O interstitial near the m-HfO2(001)/a-SiO2 interface, 0.1 Å into the monoclinic HfO2 from interface 1, bonded to 1 O at charge +2, bonded to 2 Si at charge -2 by HSE06 hybrid DFT (remark: one site in one model; includes a wider rearrangement of the stack; not converged with the cell's size; its depth differs with its charge; this method missed its lab check; includes rebonding) → vertical level above the valence band of monoclinic HfO2, charge -1 to -2 4.63 eV, ionic relaxation energy in charge state -2 after a vertical transition from charge state -1 2.59 eV, vertical level above the valence band of monoclinic HfO2, charge -2 to -1 0.37 eV, ionic relaxation energy in charge state -1 after a vertical transition from charge state -2 1.67 eV, ΔQ (-1/-2) 14.1 amu^½ Å
Ca/Zr co-substituted wurtzite GaN with cation-site fractions of 16.7% Ca and 16.7% Zr, (0001) film at -2% biaxial strain, one quasi-random Ga32Ca8Zr8N48 cell by DFT-LDA (remark: not checked against measurements) → lattice parameter a 3.259 Å, c-axis length 5.350 Å
isolated V adatom on the bare AlN(10-10) surface by transition-state theory on rev-vdW-DF2 with r2SCAN+rVV10's prefactor (remark: the same calculation in r2SCAN+rVV10 missed its lab check on barriers; assumes that the spin changes freely along the path) → single-path hopping rate in the second most favourable direction at 25 °C 6.5e-23 s⁻¹, single-path hopping rate in the second most favourable direction at 100 °C 8.6e-16 s⁻¹, single-path hopping rate in the second most favourable direction at 250 °C 1.1e-07 s⁻¹, single-path hopping rate in the second most favourable direction at 400 °C 0.0036 s⁻¹
WC-type TaN, As dopant on a N site adjacent to a vacancy on the N sublattice, in the lowest form on its migration path by RPBE (remark: a doubtful electronic state; not checked against measurements) → m_loc (solute) 0.0 μ_B, difference in total spin moment between the defective and perfect supercells, M(defect) − M(perfect) 0.0 μ_B
amorphous multicomponent oxide with In, Ga and Zn cations in a mole ratio of 3:1:2, O atom (neighbours Ga at 1.94 Å (which has 4 O), In at 2.22 Å (5 O), In at 2.22 Å (5 O), In at 2.30 Å (6 O); 1.67 Å from the defect) at an O vacancy (charge +2; the missing O was bonded to 2 In, 1 Ga and 1 Zn; nearest metals In at 2.0 Å, Ga at 2.1 Å, In at 2.6 Å, Zn at 2.8 Å and Zn at 3.2 Å) by r2SCAN with a full core hole (remark: such values missed their lab check; a learned potential made the glass; includes a lasting rearrangement of the glass) → O K-edge absorption onset shift relative to the same atom without the defect 0.33 eV, O K-edge NEXAFS centroid shift referenced to the same atom without the defect -0.48 eV
monoclinic HfO2, Sr dopant on a Hf site adjacent to a vacancy on the O sublattice, charge -1, spin 1/2, on the O site with 3 Hf at a mean 2.08 Å, about C1 symmetry, nucleus: O with 4 Hf at 2.15 to 2.29 Å, 2.15 Å from the atom with the most spin by r2SCAN on HSE06 geometries (remark: in a test radical the isotropic part was over 25% off the all-electron value) → isotropic hyperfine interaction with the oxygen-17 nucleus -25.3 MHz, anisotropic part b of the ¹⁷O hyperfine interaction (A∥ = a_iso + 2b) -2.39 MHz
H_i in a-In-Sn-O (In:Sn = 1:1) by HSE06 hybrid DFT (remark: a learned potential made the glass; not checked against measurements) → std. dev. over sites of the lowest single-hop barrier for the proton to move to another O, charge +1 0.37 eV
diffusion of the interstitial N along the (112)[1-10] symmetric tilt grain boundary in θ-CuAl2 by r2SCAN meta-GGA (remark: not checked against measurements; some host atoms leave their sites in the lowest form) → segregation energy of the defect from the CuAl2 lattice interior (negative = trapped at the boundary) -0.07 eV
ordered Mg0.25Zn0.75Se in P-43m, No. 215, Si interstitial, an ordered alloy, with the pure elements as reservoirs by HSE06 hybrid DFT (remark: a lower state may be missing; not checked against measurements) → energy of defect formation with the Fermi level at the gap centre 3.42 eV, favoured charge state with the Fermi energy at the middle of the band gap 2 e, defect formation energy ΔHD,q (q = +2, EF = EV) 0.79 eV, defect formation energy ΔHD,q (q = +1, EF = EV) 2.34 eV, defect formation energy ΔHD,q (q = 0, EF = EV) 3.95 eV
amorphous Ga-Zn oxide (Ga:Zn = 1:5), O atom (bonded to 4 Zn; 3.20 Å from the defect) at an O vacancy holding one H (charge +1; as H on metal; the missing O was bonded to 4 Zn; nearest metals Zn at 1.6 Å, Zn at 2.0 Å, Zn at 2.1 Å, Zn at 2.9 Å and Zn at 3.5 Å) by HSE06 on r2SCAN geometries (remark: such values missed their lab check; a learned potential made the glass) → ¹⁷O quadrupolar coupling constant C_Q 1.33 MHz
amorphous multicomponent oxide with In, Ga and Zn cations in a mole ratio of 1:2:1, O atom (bonded to 2 In, 1 Ga and 1 Zn; 3.54 Å from the defect) at interstitial H (charge -1; as H on metal; nearest metals Ga at 1.6 Å, Ga at 2.7 Å, Zn at 2.7 Å, Zn at 3.0 Å and Zn at 3.3 Å) by r2SCAN meta-GGA (remark: not checked against measurements; a learned potential made the glass; usually not the lowest form at this charge; without the cell's charged background, about 0.2 eV higher per unit of positive charge; with the core hole its sign may differ) → initial-state contribution to the O 1s binding energy shift from the average over O atoms in the defect-free film -0.23 eV, initial-state contribution to the O 1s binding energy shift, referenced to the same atom with no defect present -0.10 eV
hexagonal La2O3 in P-3m1, N on O's site next to Sr on La's site, charge +3, spin 1/2, on the O site with 4 La at a mean 2.39 Å, about C1 symmetry, nucleus: O with 1 N at 1.35 Å, 1 Sr at 2.45 Å and 3 La at 2.52 to 3.26 Å, 1.35 Å from the atom with the most spin, mean of 2 alike by HSE06 hybrid DFT → isotropic hyperfine interaction with the oxygen-17 nucleus -21.6 MHz, anisotropic part b of the ¹⁷O hyperfine interaction (A∥ = a_iso + 2b) -34.3 MHz, eQV_zz/h at the ¹⁷O nucleus -12.3 MHz, ηQ 0.34, net spin within the atom's Voronoi cell 0.187 electrons, integrated s spin density inside the atomic PAW sphere 0.003 electrons
α-cristobalite SiO2(101) at a surface chlorine coverage of 4.9 nm⁻², surface Cl atom (bonded to Si, and to Al of the adsorbate; level with the adsorbate-free surface's top heavy atom) beside reacted AlMe2Cl (split into CH3AlCl2 (with Cl from the slab, on Cl) and CH3 (on Si)), coverage 0.61 per nm² by PBEsol ΔSCF on r2SCAN+rVV10 geometries (remark: its lab check passed, but had no case like this; other products may be lower) → EB(Cl 2p3/2) (adsorbate-free surface E_vac = 0, calibrated to one experimental line) 206.45 eV
amorphous multicomponent oxide with In, Ga and Zn cations in a mole ratio of 3:1:1, Ga atom (bonded to 4 O at 1.85 to 1.86 Å), defect-free, quenched sample 7 by r2SCAN meta-GGA (remark: such values missed their lab check; a learned potential made the glass) → ⁷¹Ga quadrupolar coupling constant C_Q -13.7 MHz, asymmetry parameter η of the electric field gradient tensor 0.77
amorphous Ga-Zn oxide (Ga:Zn = 2:1), O atom (bonded to 3 Ga; 2.68 Å from the defect) at interstitial H (charge -1; as a hydroxyl; nearest metals Ga at 2.5 Å, Zn at 2.5 Å, Ga at 2.5 Å, Ga at 2.7 Å and Ga at 2.8 Å) by r2SCAN meta-GGA (remark: not checked against measurements; a learned potential made the glass; metals trap two of the electrons; without the cell's charged background, about 0.2 eV higher per unit of positive charge; with the core hole its sign may differ) → initial-state contribution to the O 1s binding energy shift from the average over O atoms in the defect-free film 0.06 eV, initial-state contribution to the O 1s binding energy shift, referenced to the same atom with no defect present -0.02 eV
•Si≡O3 defect near the SiO2/Si(001) interface, 3.1 Å into the amorphous SiO2 from interface 1, total charge 0, reaction: Si• + H2O → Si-OH + H by r2SCAN+rVV10 (remark: one path at one site in one model; the bonds that change differ from those named; the released atom ends up bonded, not free; not checked against measurements) → reverse barrier 1.54 eV